The removal of one surface atom as SiF2(g) on Si(110), with one H on each top Si atom, after replacing 2.4 H per nm² by F (1.25 nm² cell) was studied in RPBE//r²SCAN+rVV10 (remark: not checked against measurements; an upper bound), where its removal energy (at the easiest site found, with any ligands taken from the surface) equals 3.77 eV.
Within r²SCAN on r²SCAN+rVV10 geometries, an F atom (bonded to N of the surface) of reacted ClF3 (split into ClF2 (with no bond to the surface) and F (on N)) on (0001) surface of β-Si3N4 with NH2 and NH coverages of 6.0 and 6.0 nm⁻² (adsorbate coverage of 0.67 per nm²) (remark: other products may be lower) is found to have a Bader charge of F (ground state) of -0.36 e.
An O atom (bonded to 1 Ga and 2 Zn; 3.34 Å from the defect) at an O vacancy holding two H (charge 0; as two H on metals; the missing O was bonded to 1 Ga and 2 Zn; nearest metals Zn at 1.7 Å, Ga at 2.2 Å, Zn at 2.6 Å, Zn at 3.3 Å and Ga at 3.7 Å) in low-density amorphous InGaZnO4 (5.53 g/cm³) was studied in HSE06 on r²SCAN geometries (remark: such values missed their lab check; a learned potential made the glass; includes a lasting rearrangement of the glass), where its quadrupole coupling C_Q of ¹⁷O equals 5.75 MHz.
Within TASK on r²SCAN geometries, Sn-substituted 3C-SiC (F-43m) at a doping level of 3.0×10²¹ atoms/cm³ (6.25% of C lattice positions) (non-SOC calculation, ordered array of neutral impurities, host at its undoped r2SCAN lattice constants) (remark: not checked against measurements; the doped cell is a semimetal) is found to have a band velocity relative to the undoped band's (corrected for the array's band folding, conduction band, at the level that one electron per dopant would reach) of 1, a spectral weight kept by the unfolded band (conduction band, at the level that one electron per dopant would reach) of 75 %, a share of the band on Sn (conduction band, at the level that one electron per dopant would reach) of 8.7 % and a share of the band on the replaced atom before doping (conduction band, at the level that one electron per dopant would reach) of 1.6 %.
An O atom (bonded to 3 In; 2.76 Å from the defect) at an O vacancy holding two H (charge +2; as one H on metal and a hydroxyl; the missing O was bonded to 4 In; nearest metals In at 2.1 Å, In at 2.2 Å, In at 2.3 Å, In at 2.7 Å and In at 3.6 Å) in amorphous In-Ga-Zn oxide (In:Ga:Zn = 4:1:1) was studied in r²SCAN (remark: not checked against measurements; a learned potential made the glass; includes a lasting rearrangement of the glass; without the cell's charged background, about 0.2 eV higher per unit of positive charge; with the core hole its sign may differ), where its initial-state O 1s binding-energy shift (relative to its element's mean in the defect-free film) equals -0.35 eV and its initial-state O 1s binding-energy shift (relative to the same atom without the defect) equals 0.06 eV.
the reaction HiPr-amd* → iPr-amd* + H* on Si-terminated CoSi2(111) (HiPr-amd: N,N'-diisopropylacetamidine, iPr-amd: N,N'-diisopropylacetamidinate) was studied in rev-vdW-DF2 (remark: this method missed its lab check; the barrier may be too low, as DFT didn't follow the whole path), where its activation barrier from the adsorbed reactant equals 0.88 eV and its energy of the transition state relative to the gas-phase reactant equals -0.68 eV.
A surface O atom (bonded to Ir, and to Si of the adsorbate; 0.8 Å above the adsorbate-free surface's top heavy atom) beside reacted SiCl4 (split into Cl3Si (on Ir and O) and Cl (on Ir)) on (111) surface of iridium with 25% of its fcc hollows occupied by oxygen in a 2×2 superstructure (adsorbate coverage of 0.98 per nm²) was studied in r²SCAN ΔSCF on r²SCAN+rVV10 geometries (remark: its lab check passed, but had no case like this; other products may be lower), where its core-level O 1s binding energy (from the Fermi level, calibrated to one measured line) equals 529.86 eV.
Sb_Si in IrSi(011) (Si termination, depth 1.5 Å) (b < a < c setting) was studied in rev-vdW-DF2 (remark: metastable, as the impurity lies lower away from the site), where its height of Sb above the clean surface's top atoms equals -1.55 Å, its displacement of Sb from the lattice site equals 0.25 Å, its distance from Sb to the nearest Ir equals 2.58 Å, its distance from Sb to the nearest Si equals 2.77 Å, its Bader charge of Sb equals 0.77 e and its largest displacement of a host atom equals 0.41 Å.
Within PBEsol, perovskite BaTiO3 with 2 Y for Ti and 1 O vacancy in 8 formula units (lowest arrangement found, stress-free, space group P1, pseudocubic axes a ≤ b ≤ c, single domain at 0 K and fixed strain) (remark: the same calculation in r2SCAN+rVV10 missed its lab check) is found to have a lowest principal static permittivity of 24.2, a middle principal static permittivity of 29.5 and a highest principal static permittivity of 30.6.
Within r²SCAN molecular dynamics, a recoiling Ge atom in Ge [Fd-3m] (bonded to 4 Ge, 144-atom cell at 0 K, kicked along [0.69 1 -0.38], 54° from pointing at a bonded neighbour, on a line that passes 1.3 Å from the Ge atom 4.5 Å ahead, one trajectory after a recoil of 27.1 eV) is found to have a kinetic energy of the struck atom (at 669.98 fs) of 0.21 eV.
CH3N(CH2)CHCHN(CH2)CH2* dissociation to CH3N(CH)CHCHN(CH2)CH2* + H* on Ni-terminated δ-Ni2Si(100) (cell axes ordered b < a < c) was studied in harmonic transition-state theory on optB88-vdW//rev-vdW-DF2 (remark: the same calculation in rev-vdW-DF2 missed its lab check on barriers), where its log10 of the forward rate constant in s⁻¹ (200 °C) equals 3.8, its log10 of the forward rate constant in s⁻¹ (300 °C) equals 5.4, its log10 of the forward rate constant in s⁻¹ (400 °C) equals 6.5 and its log10 of the backward rate constant in s⁻¹ (300 °C, per site at unit coverages) equals 8.9.
An ordered monolayer of the carboxylic acid C13H26O2 (R-COOH → RCOO* + ½ H2, R = dodecyl) on clean W(110) (coverage 4.72 molecules nm⁻², 1 per surface cell) was studied in r²SCAN+rVV10 on rev-vdW-DF2 geometries (remark: not checked against measurements), where its reaction energy per molecule (from the uncoated surface and the gas, negative if favourable) equals -3.23 eV and its work function of the uncoated surface equals 5.02 eV.
the polar dissociation of an isolated CF3CHF molecule to CF3CF⁺ and H⁻ by electron impact (parent molecule: 1,2,2,2-tetrafluoroethyl radical) was studied in r²SCAN-D4//ωB97X-D3(BJ) (remark: not checked against measurements), where its thermochemical threshold energy at 0 K equals 13.73 eV.
Within LAK + Boltzmann transport with a constant mean free path, C54 TiGe2 [Fddd] (r2SCAN structure, axes a < b < c) (remark: the same calculation in r2SCAN missed its lab check; the mean Hall coefficient's sign depends on the scattering that is assumed) is found to have an ordinary weak-field Hall coefficient at 295 K (negative if electron-like) (field along a) of 2.27 ×10⁻¹⁰ m³/C, an ordinary weak-field Hall coefficient at 295 K (negative if electron-like) (field along b) of 1.72 ×10⁻¹⁰ m³/C, an ordinary weak-field Hall coefficient at 295 K (negative if electron-like) (field along c) of 1.23 ×10⁻¹⁰ m³/C and an ordinary weak-field Hall coefficient at 295 K (negative if electron-like) (averaged over directions) of 1.74 ×10⁻¹⁰ m³/C.
Within transition-state theory on rev-vdW-DF2//r²SCAN+rVV10, the reaction Zr(NMe2)4 → C8H23N4Zr* + H* (by C-H scission; Zr(NMe2)4 = tetrakis(dimethylamido)zirconium) at a full inhibitor layer of acetic acid (bound by AcOH → C2H3O2* + ½ H2; 6.7 per nm²), less one molecule per cell, on clean Cu(111) (10 Pa gas pressure, 1.48 nm² cell) (remark: not checked against measurements; an unconfirmed saddle; assumes that the H is carried off; the inhibitors move aside, over an unknown barrier; with estimated vibrations) is found to have a log10 of the net rate per site in s⁻¹, ignoring competing reactions (150 °C) of -1.9, a log10 of the net rate per site in s⁻¹, ignoring competing reactions (250 °C) of -2.4 and a log10 of the net rate per site in s⁻¹, ignoring competing reactions (350 °C) of -2.7.
Within r²SCAN+rVV10, bis(cyclopentadienyl)dimethylhafnium adsorbed on a full inhibitor layer of butanethiol (bound by BuSH + OH* → C4H9S* + H2O; 3.3 per nm²) on amorphous HfO2 surface bearing 6.7 OH groups per nm² (1.19 nm² of surface per supercell) (remark: one patch of a glass that a learned potential made) is found to have a shortest distance from the molecule's Hf to an inhibitor's H of 3.25 Å, a height of the precursor's Hf above the undisturbed layer's top heavy atom of 1.2 Å and a net Bader charge of the adsorbed molecule of 0.01 e.
The Mo impurity on the (0001) surface of Ru (ruthenium) [P63/mmc, #194] (unreconstructed vicinal (01-19) surface with alternating A and B steps, mean terrace width 10.5 Å, Mo adatom attached to the close-packed B step (triangular microfacet), one Mo per 8.1 Å of step length) was studied in PBEsol, where its height above the unrelaxed step edge equals -0.29 Å, its offset from the unrelaxed step edge towards the lower terrace equals 2.28 Å and its shortest Mo-Ru distance equals 2.43 Å.
Within r²SCAN, α-Ti2Be17 is found to have a lattice constant a (hexagonal axes) of 7.333 Å and a lattice constant c (hexagonal axes) of 10.728 Å.
gaseous Ir(CO)(NO) (name: carbonyl(nitrosyl)iridium) was studied in ωB97X-D3(BJ), where its zero-point energy equals 0.440 eV, its lowest harmonic wavenumber equals 85 cm-1 and its highest harmonic wavenumber equals 2134 cm-1.
Within PBEsol, Sr-doped monoclinic ZrO2 (P21/c) with Sr on 3.12% of cation sites and charge-compensating vacancies on 1.56% of O sites (lattice-matched to the polar phase's (111) plane under +3% biaxial strain, own minimum-energy orientation, cation disorder from a single Zr31SrO63 SQS) (remark: not checked against measurements) is found to have a mean static permittivity (at fixed strain) of 22.3, a static permittivity normal to the film (at fixed strain, with its long axis at about 55° to the film's normal, its twofold axis at about 55° to the film's normal and the normal within its obtuse angle) of 22.7, a mean optical permittivity of 5.38, a lowest principal static permittivity (at fixed strain) of 18.3, a middle principal static permittivity (at fixed strain) of 23.6 and a highest principal static permittivity (at fixed strain) of 25.1.
Within PBEsol, NbRhP [Pnma] (r2SCAN structure, axes b < a < c) is found to have a mean Fermi velocity of 2.88 ×10⁵ m/s.
One H2 molecule in amorphous SiOₓ with x = 1.5 (modelled as Si44O66) (at one cell's bottleneck, in a ring of 7 Si and 7 O atoms, centred 2.29 Å from the nearest atom of the undisturbed glass, closest contact H to O 2.36 Å) was studied in transition-state theory on r²SCAN+rVV10 (remark: not checked against measurements; the glass is a bond-switching model; uncertain by an order of magnitude or more; a real film may be far more permeable), where its log10 of the permeability in mol/(m s Pa) (that cell's, dilute gas, 25 °C) equals -19.3, its log10 of the permeability in mol/(m s Pa) (that cell's, dilute gas, 200 °C) equals -16.9, its log10 of the permeability in mol/(m s Pa) (that cell's, dilute gas, 400 °C) equals -15.6 and its log10 of the permeability in mol/(m s Pa) (that cell's, dilute gas, 900 °C) equals -14.2.
The reaction Ge2H6(g) → GeH3* + GeH3* (dissociative adsorption; the two halves go to facing atoms of two dimer rows) at whichever two nearby dimer atoms give the lowest path (bare Ge and bare Ge) on clean Ge/Si(001)-(2×1) surface with three Ge layers on top (slab model with a 2.36 nm² lateral cell) was studied in RPBE//r²SCAN+rVV10 (remark: r2SCAN+rVV10 missed its lab check on barriers), where its activation barrier (from the adsorbed state) equals 0.93 eV, its transition-state energy (relative to the separated reactants) equals 1.07 eV, its reverse barrier equals 1.52 eV and its overall barrier (largest rise from any state to a later one) equals 1.07 eV.
Within ωB97M-V/SMD//B3LYP-D4, the aqueous cleavage of the Al-O bond of Al(OH)2(H2O)-OSi(OH)3 (a cluster model of a silicate of Al) by HF2⁻ with NH4⁺ (3 further explicit waters, etchant at 1 mol/L, its parts already together, a path on which the metal first binds the new group) (remark: this method missed its lab check; includes the metal's uptake of water; the metal may hold too few waters; forms with a further bridge, which can be much lower, were left out) is found to have a Gibbs energy of the reactant complex relative to the separated reactants (25 °C) of -15.2 kJ/mol, a Gibbs energy of the first transition state relative to the separated reactants (Al-F forms and H transfer, 25 °C) of 4.6 kJ/mol, a Gibbs energy of the first intermediate relative to the separated reactants (with the bond whole and a new group other than water on the metal, 25 °C) of -47.4 kJ/mol, a Gibbs energy of the second transition state relative to the separated reactants (Al-F forms, 25 °C) of -25.3 kJ/mol, a Gibbs energy of the second intermediate relative to the separated reactants (with the bond whole and a new group other than water on the metal, 25 °C) of -84.7 kJ/mol and a Gibbs energy of the third transition state relative to the separated reactants (H transfer, 25 °C) of -27.1 kJ/mol.